Ba₂YbSc₂S₆ (space group C2/c, monoclinic) | DFT-HSE06 | calculated direct band gap 1.30 eV